Calculated properties

the (001) surface of m-phase (P21/c) HfO$_2$ (with water at a chemical potential of -1.0 eV from a free molecule's energy at 0 K, lowest termination found) was studied in r²SCAN+rVV10 (remark: not checked against measurements), where its water coverage equals 7.6 H2O per nm².
Within r2SCAN, a free-standing [111] NW (diameter 0.75 nm) of Al in Fm$\bar{3}$m (19 atoms per repeat) is found to have a broken-bond fraction of the ideal bulk-truncated structure (bulk bonds ≤ 3.38 Å) of 37 % and a fraction of atoms with CN < CN_bulk in the ideal bulk-truncated structure of 95 %.
Within r2SCAN, an O atom (bonded to 1 In, 2 Ga and 1 Zn at 1.87 to 2.26 Å) in InGaZnO$_4$ (amorphous) (defect-free, quenched sample 5) (remark: such values missed their lab check; a learned potential made the glass; the sign means little, as η is near 1) is found to have a ¹⁷O quadrupolar coupling constant C_Q of 2.06 MHz and an asymmetry η$_Q$ of the quadrupole coupling tensor of 0.96.
Within rev-vdW-DF2, Mo(PhEt) adsorbed on Mo(321) (PhEt: ethylbenzene) is found to have a shortest Mo(adsorbate)–Mo(surface) bond length of 2.40 Å, a nearest-neighbour C_ads–Mo_surf distance of 2.19 Å, a nearest-neighbour H_ads–Mo_surf distance of 2.08 Å, a max. C-C bond length (adsorbate) of 1.52 Å, a length of the C–H bond in the adsorbed state of 1.16 Å and a length of the Mo–C bond in the adsorbed state of 2.64 Å.
A surface Ru atom (bonded to H and 9 Ru, and to Si of the adsorbate; 0.1 Å above the adsorbate-free surface's top heavy atom; one of 3 alike) beside the adsorbed product of the step SiH2* → SiH* + H* (earlier: SiH4 dissociates at its bond to H, then the fragment gives H to the face) on adsorbate-free Ru(0001) (coverage 0.99 per nm²) was studied in r²SCAN+rVV10 (remark: one H had left the Si atom beforehand, which the equation doesn't show; the product may have lower forms), where its bonded Ru–H distance equals 1.83 Å, its length of the shortest ruthenium–ruthenium bond equals 2.61 Å, its longest Ru–Ru bond equals 2.85 Å and its surface–adsorbate Ru–Si bond length equals 2.33 Å.
The reaction NMe2* → MeN=CH2* + H* (ligand's decomposition on a metal; following HNMe2 → NMe2* + H) on adsorbate-free Rh(111) (0.99 nm² cell) was studied in r²SCAN+rVV10 (remark: not checked against measurements; r2SCAN+rVV10's magnetism here may be an artefact), where its reaction energy equals -0.31 eV.
The reaction O-SiHCl2* + H → O-SiHCl* + HCl (ligand's removal by a hydrogen atom; following O-H* + SiHCl3 → O-SiHCl2* + HCl; the grafted Si is bonded to one O of the surface) on α-cristobalite SiO$_2$(101) surface with 4.9 single silanol groups/nm² (1.63 nm² cell) was studied in HSE06-D3(BJ)//r²SCAN+rVV10 with a ωB97M-V cluster correction (remark: not checked against measurements; no other adsorption site was searched), where its reactant E$_{ad}$ (negative for exothermic adsorption) equals 0.00 eV.
Within DD-RSH-CAM, Ru on Y's site in cubic Y2O3 in Ia-3 (on the 8a site with 6 O neighbours at a mean 2.28 Å) is found to have a d$_{min}$(Ru–O), q = -2 of 2.52 Å, an off-centre displacement of the Ru atom at charge -2 of 0.00 Å, a d$_{min}$(Ru–O), q = -3 of 2.24 Å, an off-centre displacement of the Ru atom at charge -3 of 1.01 Å, a d$_{min}$(Ru–O), q = -4 of 2.06 Å and an off-centre displacement of the Ru atom at charge -4 of 1.31 Å.
SiH$_4$ on mono-F-terminated Si(100)-(2×1), both dimer atoms carrying one F each (coverage 0.85 per nm², intact) was studied in rev-vdW-DF2//r²SCAN+rVV10 (remark: not checked against measurements), where its energy of adsorption, negative when adsorption is favorable equals -0.21 eV.
Within LC-ωPBE-D3(BJ)/SMD//B3LYP-D4, the aqueous cleavage of the Si-O bond of SiH-O at a corner of the cage Si4O6, whose other corners bear H (a cluster model of hydrogen silsesquioxane) by water (3 further explicit waters, in pure water, associative path) (remark: this method missed its lab check; no saddle was found, so a constrained structure stands in for it) is found to have a G(TS1) − G(separated reactants) for Si–O formation at 25 °C of 29.2 kJ mol⁻¹.
Hf$_{0.5}$Zr$_{0.5}$O$_2$ (polar orthorhombic Pca2₁) doped with Ga on 6.25% of the cation sublattice and charge-balanced by vacancies on 1.56% of O sites (clamped to the polar phase's (001) plane at -1% biaxial strain, in its own lowest orientation, one quasi-random Hf15Zr15Ga2O63 cell) was studied in r²SCAN+rVV10, where its effective coordination number around O equals 3.4 and its mean bond length of oxygen atoms equals 2.116 Å.
Within HSE06, HfO$_2$ (polar orthorhombic Pca2₁) doped with La on 12.5% of the cation sublattice and charge-balanced by vacancies on 3.12% of O sites (stress-free, one quasi-random Hf28La4O62 cell, single domain, axis 1 the long one and 3 along the polarization as counted from fluorite) (remark: not checked against measurements; the polar phase is strongly distorted) is found to have an elastic stiffness constant C$_{44}$ of 69 GPa, an elastic stiffness constant C$_{55}$ of 46 GPa and an elastic stiffness constant C$_{66}$ of 84 GPa.
Within CCSD(T)//PBE0-D3(BJ), the gas-phase reaction Al(C2H5)Cl2 → Al(CH2)Cl2 + CH3 (remark: not checked against measurements) is found to have a ΔH$_{rxn}$ at 298 K of 343.4 kJ mol⁻¹.
the reaction Cu(hfac)(vtms)* → Cu(hfac)* + vtms* on Al-terminated θ-CuAl2(001) (hfac: hexafluoroacetylacetonate, vtms: vinyltrimethylsilane, SiC5H12) was studied in optB88-vdW//rev-vdW-DF2 (remark: this method puts whole depositions too far uphill), where its reaction energy at infinite separation of the adsorbed species equals -0.97 eV.
A free-standing 0.62 nm thick (110) film of CoSi in P213 (12 atomic layers, both faces Si-terminated and cut 0.58 Å above the next Co/Si layer) was studied in RPBE on rescaled r²SCAN geometries (remark: functionals differ widely on its moments), where its maximum magnetic moment per atomic site equals 0.62 μ_B, its minimum atomic magnetic moment m$_{min}$ (negative when opposite to the largest moment) equals -0.01 μ_B and its sum of local magnetic moments per 16-atom cell equals 2.44 μ_B.
SiH$_2$Cl$_2$ adsorbed on the Si-terminated TiSi(210) surface (b < c < a) was studied in r²SCAN+rVV10//rev-vdW-DF2 (remark: the same calculation in rev-vdW-DF2 missed its lab check), where its E$_{ad}$ (negative = bound) equals -1.48 eV and its energy of formation from HCl(g), SiH$_4$(g) and H$_2$(g) equals -3.14 eV.
A Ga atom (bonded to 4 O and 1 H; to 5 O without the defect; 1.85 Å from the defect) at an O vacancy holding one H (charge -1; as H on metal; the missing O was bonded to 1 In, 1 Ga and 2 Zn; nearest metals Zn at 1.6 Å, In at 1.6 Å, Zn at 2.1 Å, Zn at 2.4 Å and Ga at 2.9 Å) in amorphous 1:1:4 indium-gallium-zinc oxide was studied in HSE06 on r²SCAN geometries (remark: such values missed their lab check; a learned potential made the glass; it may ionize in a larger cell; metals trap two of the electrons, and in HSE06 such forms are almost never as stable as charge +1), where its C_Q (e²qQ/h) of ⁷¹Ga equals -19.2 MHz.
The reaction HfCl4 → HfCl3* + Cl* (dissociative adsorption) on W(110) with a 0.5 ML p(2×1) O overlayer in threefold hollow sites (1.13 nm² cell) was studied in RPBE//r²SCAN+rVV10 (remark: r2SCAN+rVV10 missed its lab check on barriers), where its surface reaction barrier from the adsorbed reactant, E$_{act}$ equals 0.12 eV, its energy of the transition state above the separated reactants equals 0.20 eV, its activation energy for the back reaction equals 0.04 eV and its overall barrier height, largest energy difference between any state and a later, higher one equals 0.20 eV.
one Ta atom on free-standing pristine hexagonal bilayer SiO2 was studied in HSE06+rVV10 on r²SCAN+rVV10 geometries (remark: the same calculation in r2SCAN+rVV10 missed its lab check; a lower path may be missing), where its energy of the transition state for crossing the sheet, with the free atom as zero equals 0.61 eV.
Within rev-vdW-DF2//r²SCAN+rVV10, the reaction HfCp(NMe2)3 → C11H22HfN3* + H* (by C-H scission; HfCp(NMe2)3 = (cyclopentadienyl)tris(dimethylamido)hafnium) at a full inhibitor layer of benzotriazole (bound by benzotriazole → C6H4N3* + ½ H2; 4.7 per nm²), less one molecule per cell, on clean copper (111) surface (1.48 nm² cell) (remark: not checked against measurements; the inhibitors move aside, over an unknown barrier) is found to have a saddle-point energy relative to the isolated reactants of 1.73 eV, an E$_{TS}$ − E$_{IS}$, with the adsorbed state as initial state (IS) of 2.40 eV and a shift of the transition-state energy by the inhibitor, inhibited less uninhibited surface, each at its best site of 2.07 eV.
Within transition-state theory on HSE06-D3(BJ)//r²SCAN+rVV10, the reaction O-H* + B2H6 → O-B2H5* + H2 on amorphous Al$_2$O$_3$ with 7.2×10¹⁴ OH/cm² (1.11 nm² cell, gas at 10 Pa) (remark: r2SCAN+rVV10 missed its lab check on sticking probabilities; a higher saddle may lie on the way; includes a surface proton's move; one patch of a glass that a learned potential made; other bonds change too; the slab has a lower form) is found to have a k$_B$ T² d ln k/dT for the reaction from the adsorbed state at 250 °C of 0.77 eV and a base-10 logarithm of the unimolecular rate constant from the adsorbed state in s⁻¹ at 250 °C of 4.3.
The reaction MoCl4* + H2 → MoHCl3* + HCl on β-Si3N4(0001) with 6.0 OH and 6.0 NH per nm², carrying the product of O-H* + MoCl5 → O-MoCl4* + HCl (1.50 nm² cell) was studied in optB88-vdW//r²SCAN+rVV10 (remark: not checked against measurements; the precursor's own reaction is doubtful; the slab has a lower form), where its E$_{TS}$ − E$_{IS}$, with the adsorbed state as initial state (IS) equals 1.09 eV, its saddle-point energy relative to the isolated reactants equals 1.05 eV, its energy of the adsorbed products relative to the separated reactants equals 0.68 eV, its reaction energy from the separated reactants to the separated products equals 1.06 eV and its ΔE$_{des}$ (gaseous product) equals 0.39 eV.
Within CCSD(T)//ωB97X-D3(BJ), the gas-phase dissociative ionization e⁻ + AlMe2(OSiH3) → AlMe(OSiH3) + CH3⁺ + 2 e⁻ (remark: not checked against measurements) is found to have a reaction threshold energy from thermochemistry at 0 K of 13.34 eV.
Within r²SCAN+rVV10, one H2 molecule in amorphous SiC:H dielectric whose H atomic fraction is 42% (represented by Si$_{40}$C$_{44}$H$_{60}$) (at one cell's lowest site, centred 2.74 Å from the nearest atom of the undisturbed glass, closest contact H to H 2.60 Å, at rest) (remark: the glass is a bond-switching model) is found to have a guest harm. vib. freq. (highest, glass fixed) of 4340 cm-1, a 2nd highest harmonic frequency from the guest-only partial Hessian of 170 cm-1, a 3rd highest harmonic frequency of the guest (host atoms fixed) of 150 cm-1 and a harmonic vibrational frequency of the guest's 4th highest mode with the glass atoms frozen of 120 cm-1.